First-principles data

Within r²SCAN, CdSc2Te4 (space group I-4, #82) ([001] axis strained uniaxially by -4.5%) is found to have a mean transverse strain of 1.828 %. Within PET-OMAD-S (machine-learned potential), ordered CaCl0.4Br1.6 (space group P4/n, #85) is found to have an elastic constant C44 of 14.11 GPa, a Poisson's ratio (Hill average) of 0.287, a longitudinal speed of sound in a polycrystal of 3.762 km/s, a transverse speed of sound in a polycrystal of 2.056 km/s and an elastic Debye temperature of 228.9 K.